formula & space group & case & functional & result & experiment \\
\hline
alpha-B & R-3m & at 2.5 GPa & r2SCAN & elastic constant C33 645.5 GPa; elastic constant C44 223.6 GPa; Poisson's ratio (Hill average) 0.138; longitudinal speed of sound in a polycrystal 14.27 km/s; transverse speed of sound in a polycrystal 9.249 km/s; elastic Debye temperature 1568 K & B (phase not stated) at ambient pressure: Poisson's ratio = 0.089, longitudinal speed of sound = 14.2 km/s (ceramic, ultrasonic velocity), transverse speed of sound = 9 km/s, Debye temperature = 1250 K \\
CMo$_3$N$_3$Nb & P3m1 & - & PBEsol & elastic constant C33 828.6 GPa; elastic constant C44 276.5 GPa; Poisson's ratio (Hill average) 0.221; longitudinal speed of sound in a polycrystal 8.874 km/s; transverse speed of sound in a polycrystal 5.313 km/s; elastic Debye temperature 809.5 K & - \\
AsGeRu$_2$Y & I4mm & - & HSE03 & elastic constant C33 248.8 GPa; elastic constant C44 72.57 GPa; Poisson's ratio (Hill average) 0.269; longitudinal speed of sound in a polycrystal 5.654 km/s; transverse speed of sound in a polycrystal 3.179 km/s; elastic Debye temperature 406.9 K & - \\
AlBa$_2$Mg$_3$ & R$\bar{3}$m & - & PBEsol & elastic constant C33 48.81 GPa; elastic constant C44 16.95 GPa; Drude plasma energy (mean over directions) 3.311 eV; Drude plasma energy (in the basal plane) 3.141 eV; Drude plasma energy (along c) 3.627 eV; resistivity times mean free path, ρλ (mean over directions) 18.84 10⁻¹⁶ Ω m² & - \\